Computed values

Ti transport along the Σ9 (221) symmetric [1$\bar{1}$0]-tilt grain boundary in face-centered cubic Rh; r2SCAN (remark: this method missed its lab check); E$_{seg}$ relative to the most stable bulk Rh site (negative = bound): -0.18 eV
in-plane S diffusion at the Rh(111)/TiN(111) coincidence interface (N-terminated TiN), matched at 16:13 surface cells, rotated by 13.9°, TiN strained by -0.4% and -0.4%; PBEsol (remark: the same calculation in r2SCAN missed its lab check; an idealized interface); E$_{seg}$ relative to the most stable bulk Rh site (negative = bound): -1.02 eV
diffusion of O along the Rh(111)–β-Si$_{3}$N$_{4}$(0001) coincidence boundary, matched at 25:3 surface cells, rotated by 30°, Si3N4 strained by 2% and 2%; RPBE (remark: the same calculation in r2SCAN missed its lab check; an idealized interface; metastable, as the host can rebuild around the defect); E$_{seg}$ relative to the most stable bulk Rh site (negative = bound): -2.63 eV
antimony interfacial diffusion at the coincidence-lattice interface of Rh(111) against Al-terminated Al$_{2}$O$_{3}$(0001) in its α phase, matched at 3:1 surface cells, rotated by 30°, Al2O3 strained by -2.2% and -2.2%; PBEsol (remark: the same calculation in r2SCAN missed its lab check; an idealized interface; the cell's two interfaces act on each other across the thin layer); E$_{seg}$ relative to the most stable bulk Rh site (negative = bound): -0.95 eV